DFT results

formula & symmetry & case & theory & calculated band gap [eV] & lab value \\
\hline
intermetallic Mo$_{2}$Ag$_{2}$Cu & I4mm, No. 107 & +2.25% shear strain between [100] and [001] & PBE & 0.00 & - \\
indium gallium sulfide (InGaS$_{2}$) & R3m, No. 160 & - & PBE+D3(BJ) & 0.95 & - \\
hafnium zirconium tantalum oxide (HfZr$_{2}$TaO$_{8}$) & C222, No. 21 & - & PBE & 0.00 & - \\
indium gallium aluminum nitride (In$_{3}$GaAl$_{2}$N$_{6}$) & P3m1, No. 156 & -2% uniaxial strain along [0001] & PBEsol & 0.34 & - \\
hafnium tungsten nitride (Hf$_{5}$WN$_{6}$) & P4/mmm, No. 123 & - & PBE & 0.00 & - \\
cadmium zinc sulfide (CdZnS$_{2}$) & P$\bar{4}$m2, No. 115 & +1% biaxial strain in the (110) plane, other dimensions held & HSE06@PBE & 2.25 & - \\
Ag2PdO2 & Immm & +2.4% biaxial strain in the (001) plane & WC & 0.00 & - \\
tin oxide (SnO$_{2}$) & Fd$\bar{3}$m, No. 227 & - & WC & 1.38 & SnO2 (phase not stated): band gap = 3.5 eV (approximate value, undoped n-type) \\